First-principles data

Compound; Symmetry; Case; Theory; Result
Hf1 O8 Sn3; #3; keeping the HfTi3O8 lattice; DFT (PBEsol); "average nearest-neighbor distance 1.966 Å; mean distance between the tin site and the 6 closest atoms 2.016 Å"
Mg1 N2 Sn1; #160; [0001] axis strained by +3%, remaining dimensions unchanged; DFT (PBE); "average nearest-neighbor distance 2.080 Å; distance from tin to the closest atom in its first coordination shell 2.024 Å; distance from tin to the furthest atom in its first coordination sphere 2.175 Å"
Nb1 S2 Se2 Sn1; #8; shear strain of +5.4% between the [010] and [100] directions; r2SCAN+D3(BJ); "average nearest-neighbor distance 2.484 Å; distance from selenium to the closest atom in its first coordination shell 2.528 Å; distance from selenium to the furthest atom in its first coordination sphere 2.794 Å"
Pt1 S2 Te2 Zr1; -; 2D sheet; DFT (PBEsol); "average nearest-neighbor distance 2.514 Å; vertical height h between the lowest and highest atoms 3.366 Å; length of lattice vector a 3.739 Å; lattice constant b 6.127 Å; mean distance between the zirconium site and the 3 closest atoms 2.494 Å"
C2 Ge1 Pb3; #156; [0001] axis strained by +4.5%, remaining dimensions unchanged; DFT (PBEsol); "average nearest-neighbor distance 2.396 Å; distance from germanium to the closest atom in its first coordination shell 2.710 Å; distance from germanium to the furthest atom in its first coordination sphere 2.924 Å"
Hf1 O6 Si1 Zr1; #156; keeping the HfZrTiO6 lattice; DFT (r2SCAN); "average nearest-neighbor distance 2.016 Å; mean distance between the silicon site and the 8 closest atoms 2.031 Å"
Hf2NbC3; P-3m1; on the lattice of Ta2NbC3; DFT (PBE); "average nearest-neighbor distance 2.229 Å; mean distance between the hafnium site and the 6 closest atoms 2.256 Å"
SnSi3O8; C2/m; +4.5% shear strain between [100] and [010]; DFT (PBE); "average nearest-neighbor distance 1.805 Å; distance from silicon to the closest atom in its first coordination shell 1.749 Å; distance from silicon to the furthest atom in its first coordination sphere 1.916 Å"